First-principles data

Crystal; Symmetry; Theory; Result; lab value
Tl3Tb5; I4/mcm; DFT (r2SCAN); energy above hull (E_hull) 5 meV/atom; -
V3O7; P21; r2SCAN+U; "energy above hull (E_hull) 58 meV/atom; density 4.25 g/cm3"; V3O7 (C2/c): density = 3.58 g/cm³
BiIn8; I4/mmm; DFT (r2SCAN); energy above hull (E_hull) 58 meV/atom; -
Co3Cr3Te2O16; Cm; r2SCAN+U; "energy above hull (E_hull) 113 meV/atom; formation energy E_f calculated with spin–orbit coupling (SOC) -1.439 eV atom⁻¹"; -